With PBE+D3(BJ), we obtain for NbW2MoSe8 (Pmm2, no. 25) a density of states within about 0.4 eV of the Fermi energy of 0.266 states/eV per atom.
With r2SCAN, we obtain for phosphorus at the nitrogen position (PN) (site 2 of 4) in ordered Hf0.5Zr0.5N (P-6m2, no. 187) (4.17% P doping) a density of states within about 0.4 eV of the Fermi energy of 0.251 states/eV per atom.
With LDA, we obtain for chlorine at the oxygen position (ClO) in RuO2 (P42/mnm, no. 136) (1-in-16 replacement) a density of states within about 0.4 eV of the Fermi energy of 0.649 states/eV per atom.
Calculations on ZrMoS4 (Cm) with PBE (remark: doubtful) yield a density of states within about 0.4 eV of the Fermi energy of 0.193 states/eV per atom.
With r2SCAN, we obtain for Sr substituting for La in LaCrGe3 (P63/mmc) (25% Sr) a density of states within about 0.4 eV of the Fermi energy of 0.304 states/eV per atom, a spin polarization ratio near the Fermi energy of 15.01 %, a total spin moment ms of the cell of 7.263 μ_B and a largest local spin magnetic moment μ_spin of 2.432 μ_B.
With LDA, we obtain for a neutral copper vacancy (VCu) in CuAl5 (P-3m1, no. 164) (cell size N_atoms = 48) a density of states within about 0.4 eV of the Fermi energy of 0.375 states/eV per atom.
With PBE+U, we obtain for CuInSn2O6 (R3) a density of states within about 0.4 eV of the Fermi energy of 0.081 states/eV per atom.
Calculations on a neutral titanium vacancy (VTi) (next to 10 Al and 2 Ti) in Ti2NbAl5 (Pmm2, no. 25) (cell size N_atoms = 32) with BLYP yield a density of states within about 0.4 eV of the Fermi energy of 0.565 states/eV per atom.
With PBE, we obtain for a neutral O vacancy (site 1 of 3) in WCr3O8 (Cmmm) (24-atom cell) a density of states within about 0.4 eV of the Fermi energy of 0.296 states/eV per atom, a spin polarization ratio near the Fermi energy of 66.45 %, a total spin moment ms of the cell of 17.66 μ_B and a largest local spin magnetic moment μ_spin of 2.895 μ_B.
Calculations on ordered NbW0.5Mo1.5S3Se3 (P-62m, no. 189) with rev-vdW-DF2 (remark: doubtful) yield a density of states within about 0.4 eV of the Fermi energy of 0.336 states/eV per atom.
With r2SCAN, we obtain for Au3In3Sb2 (Pmm2) a density of states within about 0.4 eV of the Fermi energy of 0.378 states/eV per atom.
With PBEsol, we obtain for AgCuNiSn (Pm, no. 6) a density of states within about 0.4 eV of the Fermi energy of 0.444 states/eV per atom.
Calculations on Nb3Al5 (Pmmm) with RPBE yield a density of states within about 0.4 eV of the Fermi energy of 0.513 states/eV per atom.
With LDA, we obtain for a neutral molybdenum vacancy (VMo) (next to 1 Ge and 9 Si) in Mo3GeSi5 (Fmm2, no. 42) (cell size N_atoms = 27) (remark: doubtful: the average over energy may be far from the value at the Fermi level itself, and can even change the other way) a density of states within about 0.4 eV of the Fermi energy of 0.158 states/eV per atom.
Calculations on WNbSi4 (C2/m, no. 12) with r2SCAN yield a density of states within about 0.4 eV of the Fermi energy of 0.254 states/eV per atom.
With LDA, we obtain for phosphorus at the sulfur position (PS) (site 1 of 2) in GeSSe (P3m1, no. 156) (25% P doping) a density of states within about 0.4 eV of the Fermi energy of 0.293 states/eV per atom.
With PW91, we obtain for a sheet of CrNbSe2S2 a density of states within about 0.4 eV of the Fermi energy of 0.427 states/eV per atom, a spin polarization ratio near the Fermi energy of 15.59 % and a largest local spin magnetic moment μ_spin of 2.677 μ_B.
With optB86b-vdW, we obtain for arsenic at the silicon position (AsSi) in Zr5C3Si2 (C2/m, no. 12) (1-in-6 replacement) a density of states within about 0.4 eV of the Fermi energy of 0.336 states/eV per atom.
Calculations on TiMoAl10 (P312, no. 149) with PBE (remark: doubtful) yield a density of states within about 0.4 eV of the Fermi energy of 0.480 states/eV per atom.
Calculations on a neutral Zr vacancy in Zr2Ir (I4/mcm) (24-atom cell) with PBEsol yield a density of states within about 0.4 eV of the Fermi energy of 1.124 states/eV per atom.
Calculations on Ta3Nb3PN5 (C2, no. 5) with LDA yield a density of states within about 0.4 eV of the Fermi energy of 0.113 states/eV per atom and a mixing enthalpy with respect to C2 TaNbP2 and C2 TaNbN2 of 180.2 meV atom⁻¹.
Calculations on Ta3VZr4C4N4 (P3m1, no. 156) with r2SCAN yield a density of states within about 0.4 eV of the Fermi energy of 0.436 states/eV per atom and a spin polarization ratio near the Fermi energy of 17.93 %.
With LAK, we obtain for ScVSi2S2 (P4mm, no. 99) a density of states within about 0.4 eV of the Fermi energy of 0.400 states/eV per atom.
With r2SCAN, we obtain for oxygen at the nitrogen position (ON) in HfWN2 (P-6m2, no. 187) (1-in-18 replacement) a density of states within about 0.4 eV of the Fermi energy of 0.363 states/eV per atom.
Calculations on a neutral lithium interstitial (Li_i) in GaAlNAs (P3m1, no. 156) (cell size N_atoms = 32) with PBE yield a density of states within about 0.4 eV of the Fermi energy of 0.116 states/eV per atom.
Calculations on aluminum at the silicon position (AlSi) in B1 SiC (3.7% Al doping) with LDA (remark: doubtful) yield a density of states within about 0.4 eV of the Fermi energy of 0.145 states/eV per atom.
Calculations on ZrNbO4 (P-4m2, no. 115) with PBE (remark: doubtful) yield a density of states within about 0.4 eV of the Fermi energy of 0.513 states/eV per atom.
With PBE, we obtain for a neutral hydrogen interstitial (H_i) in 1T-PdTe2 (cell size N_atoms = 27) a density of states within about 0.4 eV of the Fermi energy of 0.438 states/eV per atom.
With LAK, we obtain for ordered LaNi2Si1.5Ge0.5 (Amm2, no. 38) a density of states within about 0.4 eV of the Fermi energy of 0.677 states/eV per atom.
Calculations on Na2TaBiO6 (P4/mmm, no. 123) with PBEsol (remark: doubtful) yield a density of states within about 0.4 eV of the Fermi energy of 0.154 states/eV per atom.
Calculations on Fe2CoNi (P4/mmm, no. 123) with PBEsol yield a density of states within about 0.4 eV of the Fermi energy of 1.157 states/eV per atom, a spin polarization ratio near the Fermi energy of -17.19 % and a largest local spin magnetic moment μ_spin of 2.566 μ_B.
Calculations on SnPt2Se6 (R-3, no. 148) with PBE yield a density of states within about 0.4 eV of the Fermi energy of 0.178 states/eV per atom.